First-principles data

With r2SCAN+rVV10, we obtain for an As DB (backed by 2 Ga + 1 In) near the Al$_{2}$O$_{3}$/In$_{0.5}$Ga$_{0.5}$As(110) interface (1.0 Å into the In0.5Ga0.5As from interface 1, the upper (110) face of In0.5Ga0.5As against Al2O3, total charge 0, reaction: As• + H2O → As-OH + H) (remark: one path at one site in one model; the released atom ends up bonded, not free; an end point may not be fully relaxed; more than one step, with one saddle converged; the path dips below its start; not checked against measurements) a forward barrier of 1.34 eV.

Calculations on an O vacancy near the interface of SiO$_{2}$ on both polar faces of 4H-SiC (5.2 Å into the amorphous SiO2 from interface 1, the Si face, (0001), of 4H-SiC against SiO2, total charge 0, reaction: Si-Si + a free H atom → Si• + H-Si, or a bridge of H) with r2SCAN+rVV10 (remark: one path at one site in one model; the start is hardly a minimum; the climb out of an intermediate well exceeds this barrier; more than one step, with one saddle converged; not checked against measurements) yield a forward barrier of 0.03 eV.

With HSE06, we obtain for an N DB with three Ga back bonds near the HfO$_2$/(0001) GaN interface (1.2 Å into the GaN from interface 2, the N face, (000-1), of GaN against HfO2, total charge +1, reaction: among the atoms of N-H + H on an anion, a step that breaks N-H and O-H and forms N-H and O-H) (remark: one path at one site in one model; a more direct path may be much lower; not checked against measurements) a forward barrier of 1.39 eV and a reverse barrier of 1.39 eV.

With RPBE, we obtain for a Si dangling bond (backed by two Si and one Ge, a model of the Pb1 centre) near the interface of SiO2 on Si0.75Ge0.25(001) strained to Si (1.0 Å into the Si0.75Ge0.25 from interface 1, total charge 0, reaction: Si-Cl + H2O → Si-OH + HCl) (remark: one path at one site in one model; an end point may not be fully relaxed; not checked against measurements) a forward barrier of 1.42 eV, a reverse barrier of 0.71 eV and a reaction energy (final less initial state) of 0.71 eV.

With RPBE, we obtain for an O vacancy near the interface of SiO2 on the polar faces of GaN (3.0 Å into the amorphous SiO2 from interface 1, the Ga face, (0001), of GaN against SiO2, total charge 0, reaction: among the atoms of Si-Si + a free H atom, a step that breaks Ga-O and forms Si-H) (remark: one path at one site in one model; a more direct path may be much lower; the start was held apart, and is no minimum; a doubtful saddle; no saddle lies above both ends; not checked against measurements) a forward barrier of 0.00 eV.

With LC-ωPBE, we obtain for a Si dangling bond (backed by two Si and one Ge, a centre of the Pb family) near the interface of SiO$_{2}$/Si$_{0.5}$Ge$_{0.5}$(001) strained to Si (0.9 Å into the Si0.5Ge0.5 from interface 1, total charge 0, reaction: Si• + HF → Si-F + H) (remark: one path at one site in one model; the released atom ends up bonded, not free; an end point may not be fully relaxed; more than one step, with one saddle converged; not checked against measurements) a forward barrier of 1.36 eV.

Calculations on model 3 of the (Si2O)≡Si• dangling bond near the Si(001)/SiO$_{2}$ interface (0.7 Å into the Si from interface 2, total charge 0, reaction: Si-H + H′2 → Si-H′ + HH′) with r2SCAN+rVV10 (remark: one path at one site in one model; the same calculation in HSE06 missed its lab check) yield a forward barrier of 1.46 eV.

Calculations on a regular Hf-O bond near the interface of amorphous HfO2 on amorphous SiO2 (model 2) (0.9 Å into the amorphous HfO2 from interface 1, total charge 0, reaction: among the atoms of Hf-O + H2, a step that breaks Hf-O and H-H and forms Hf-O, Hf-H, Hf-O and O-H) with HSE06 (remark: one path at one site in one model; a more direct path may be much lower; may include a change elsewhere in the stack; not checked against measurements) yield a forward barrier of 0.56 eV.